Calculated properties

| compound | case | method | remark | result |
|---|---|---|---|---|
| gaseous MoI5 | name: molybdenum pentaiodide | ωB97M-V//ωB97X-D3(BJ) | not checked against measurements; a ground state's spin is unsure | adiabatic ionization energy (the cation is rearranged) 8.15 eV |
| gaseous FeCp2 | name: bis(cyclopentadienyl)iron | B2GP-PLYP-D3(BJ)//ωB97X-D3(BJ) | this method's mean absolute error is over its lab check's limit | adiabatic ionization energy 6.45 eV |